DFT results

According to rev-vdW-DF2, a sheet of CdSiSeTe2 (two layers, turned 180°, Te over Se) has a theoretical energy band gap of 0.00 eV.
According to DFT-r2SCAN, trigonal Mo1 S1 Se2 Te1 V1 [#156] (periodic 2/2 multilayer) has a density of electronic states g(E) within roughly 0.4 eV on either side of the Fermi level of 0.235 states/eV per atom, a spin polarization ratio near the Fermi energy of -4.01 % and a highest spin magnetic moment among all atomic sites of 1.205 μ_B.
At the rev-vdW-DF2 level, an isolated sheet of zirconium disulfide (bilayer, one layer rotated by 180°, S directly above S) shows an ionization potential of 6.54 eV.
According to WC, tetragonal Al4 Ba1 [#139] has a theoretical energy band gap of 0.00 eV.
According to DFT-PBEsol, SnSi2CGe2 [Imm2] has a formation energy from the elements of 0.35 eV per atom.
According to MACE-MPA-0 (machine-learned potential), Sc2ZrAs2SeS [Pmm2] (2 + 2 superlattice) has a cell volume per atom of 22.0 Å3/atom.
At the HSEsol level, a sheet of InSe shows a theoretical direct band gap of 2.419 eV.
At the DFT-PBEsol level, ScInGa2O6 [R3] (2 + 2 superlattice) shows a formation energy from the elements of -2.27 eV per atom.